DFT results

diamond (C), substitutional Na atom, charge -2, spin 1/2, about C3v symmetry, nucleus: C with 4 C at 1.47 to 1.56 Å and 1 Na at 2.46 Å, 1.47 Å from the atom with the most spin, mean of 3 alike by r2SCAN on HSE06 geometries (remark: in a test radical the isotropic part was over 25% off the all-electron value) => ¹³C Fermi contact term a -21.9 MHz, dipolar part of the ¹³C hyperfine interaction, (A∥ − A_iso)/2 -0.94 MHz
3C-SiC, B on the Si site paired with B on the C site, 3C polytype, charge -1, spin 1/2, about C3v symmetry, nucleus: C with 4 Si at 1.88 to 1.92 Å, 3.15 Å from the atom with the most spin, mean of 3 alike by hybrid DFT (HSE06) => ¹³C Fermi contact term a 11.8 MHz, dipolar part of the ¹³C hyperfine interaction, (A∥ − A_iso)/2 3.06 MHz, spin density integrated over the atom's Voronoi cell 0.028 electrons, N_s↑ − N_s↓ in the atom's PAW sphere 0.002 electrons, net p-electron spin within the atom's projector augmented-wave sphere 0.016 electrons